DFT results

r2SCAN predicts that InGaS2 in I4/mcm has a quadrupole coupling size (Ga) of 6.84 MHz, a highest NQR line (Ga) of 3.42 MHz, a field gradient Vzz (S) of -5.63 ×10²¹ V/m², a field gradient's asymmetry (S) of 0.42, a quadrupole coupling size (S) of 9.44 MHz and a highest NQR line (S) of 4.86 MHz. r2SCAN predicts that tetragonal As2CuSn in I-42d, No. 122 has a shear modulus of 14.9 GPa, a Young's modulus of 41.8 GPa, a Poisson ratio of 0.40, a density of 5.79 g/cm³, a hydrostatic bulk modulus of 68.1 GPa and a universal anisotropy index of 2.5. r2SCAN gives tetragonal AlRh4Zn2Zr in P4/mmm, No. 123 a wavelength (dip in reflectance) of 660 nm and a reflectance (dip in reflectance) of 48 %. r2SCAN predicts that cubic SbSnTa6 in Pm-3, No. 200 has a mean Bader basin volume (Ta) of 17.3 Å³, a mean Bader basin volume (Sn) of 21.0 Å³ and a mean Bader basin volume (Sb) of 22.4 Å³. r2SCAN+U gives Na3Mn2SbO6 in C2/m an electron density of states mass of 0.39 m_e, an effective density of conduction states at 300 K of 6.1e+18 per cm³, a distance to the next conduction band of its spin of 2.87 eV, a hole mass of 7.5 m_e, a hole density of states mass of 12 m_e and an effective density of valence states at 300 K of 1.1e+21 per cm³. r2SCAN predicts that tetragonal zirconium silicon sulfide (ZrSiS) in P4/nmm, No. 129 (remark: metallic, and in good metals electrons carry most of the heat) has an electronic thermal conductivity by Wiedemann Franz at 300 K of 38 W/(m K), a bulk over shear modulus of 1.41, a longitudinal sound speed of 7.26 km/s, a transverse sound speed of 4.38 km/s, a mean sound speed of 4.85 km/s, a Debye temperature of 560 K and a minimum lattice thermal conductivity of 1.3 W/(m K). r2SCAN gives tetragonal MgNbRh2 in I4/mmm, No. 139 a reflectance (450 nm) of 54 %, a reflectance (550 nm) of 51 %, a reflectance (633 nm) of 52 % and a reflectance (650 nm) of 53 %. r2SCAN predicts that orthorhombic Co2Ga3Zr in Cmcm, No. 63 has a largest spin moment within a sphere of 0.76 μB. HSE06 gives Sr3WO6 in Cc a theoretical band gap of 4.57 eV. r2SCAN gives Hf6PtAs2 in P-62m an interband ε2 (3 eV) of 15 and an interband ε2 (5 eV) of 11. r2SCAN gives cubic CoRuSiTi in F-43m, No. 216 a nearest neighbours (Co–Si) of 2.54 Å, a nearest neighbours (Ti–Co) of 2.54 Å and a nearest neighbours (Ti–Ru) of 2.54 Å. r2SCAN+rVV10 predicts that Cs2ZrTe3 in Cmcm has a shear modulus of 5.4 GPa, a Young's modulus of 14.7 GPa, a Poisson ratio of 0.36, a density of 4.64 g/cm³, a hydrostatic bulk modulus of 16.4 GPa and a universal anisotropy index of 5.9.